GGA-PBEsol predicts that A15 Cr₃Si (-2% biaxial strain in the (111) plane) has a lowest ω_opt(Γ) (< 0 if imaginary) of 221.2 cm⁻¹.

HSE predicts that C40 MoSi₂ has a calculated VBM–CBM gap of 0.56 eV.

r²SCAN gives Sc₃SbGa₄O₁₂ (space group P2) an E_form of -2.58 eV per atom.

MS-PBEl gives Sr₂NiSi₃ (space group Pmm2) an atomic volume of 22.5 A^3/atom.

r²SCAN gives GaB₄As₃PSb (space group P1) (-1.6% uniaxial strain along [100]) an atomic volume of 15.5 A^3/atom.

EAM (force field) predicts that Ti₂Ni₅Pd (space group I4/mmm) has an atomic volume of 13.1 A^3/atom.

r²SCAN predicts that SrAu₂Al₃ (space group P6/mmm) (remark: without LO-TO splitting) has a highest phonon wavenumber at q = 0 (without LO–TO splitting) of 342 cm⁻¹.

HSE gives Y2C electride (space group R-3m) (+0.8% biaxial strain in the (0001) plane) a lowest ω_opt(Γ) (< 0 if imaginary) of 125.9 cm⁻¹.

r²SCAN+rVV10 gives Co₂PdPt₅ (space group I4/mmm) (+2.4% uniaxial strain along [001], other dimensions held) a net magnetic moment μ of 0.77 μ_B/atom.

GGA-PBEsol predicts that Y₂Cu₂Sn (space group Cmmm) has an E_form of -0.51 eV per atom.

r²SCAN gives Pd₂Ni₄ZnCd₅ (space group I4/mmm) (at 6 GPa) a N(E) within ~0.4 eV of EF of 0.375 states/eV per atom.

MS-PBEl gives Li₇AgO₄ (space group P4̄3m) a mh* (harmonic average over directions) of 1.825 m₀.

r²SCAN predicts that KGaGeSe₂S₂ (space group C2) has a mh* (harmonic average over directions) of 1.659 m₀, a maximum zone-centre phonon frequency ω_max of the modelled cell of 381.1 cm⁻¹ and an alloy formation enthalpy from the I4̄ parent compounds KGaGeS₄ and KGaGeSe₄ of 2.983 meV per atom.

SevenNet-0 (machine-learned potential) gives Y₃NiAl₅ (space group P6̄2m) a lowest ω_opt(Γ) (< 0 if imaginary) of 94.30 cm⁻¹.

HSE gives Hf2RuPd (space group Fm-3m) a N(E) within ~0.2 eV of EF of 0.555 states/eV per atom and an average Fermi velocity of 5.656 10⁵ m/s.

r²SCAN predicts that ZrAg5 (space group P-62m) has an atomic volume of 18.0 A^3/atom.

mBEEF predicts that Hf3NbC2N2 (space group Cmmm) has a N(E) within ~0.2 eV of EF of 0.290 states/eV per atom.

MACE-MPA-0 (machine-learned potential) predicts that Cr₄Ga (space group I4/m) has an atomic volume of 12.4 A^3/atom.

r²SCAN+D3(BJ) predicts that MgZnTiSnO6 (space group R3) has an E_form of -2.50 eV per atom.

r²SCAN gives Zr3Mo3C4 (space group C2) an a-axis length of 9.473 angstrom, a unit-cell parameter b of 5.513 angstrom, a unit cell dimension c of 6.011 angstrom, a ρ of 7.582 g/cm^3, a mean NN distance of 2.158 angstrom and a lattice angle β of the conventional cell of 121.7 deg.

HSE predicts that Pd₅Ni (space group P4/mmm) (remark: doubtful) has an atomic volume of 14.5 A^3/atom.

PBEsol+DMFT predicts that Heusler MnCo₂Si has a maximum dynamically screened moment of a d shell in the paramagnetic state of 3.302 Bohr magnetons and a largest instantaneous d-electron local moment of 3.502 Bohr magnetons.

HSE predicts that ScZrTi₂P₂ (space group I4mm) has an atomic volume of 16.4 A^3/atom.

GGA-PBEsol predicts that HfZr3Sb2 (space group P1) has a N(E) within ~0.4 eV of EF of 0.673 states/eV per atom and an alloy formation enthalpy from the I4/mmm parent compounds Zr₂Sb and Hf₂Sb of 0.721 meV per atom.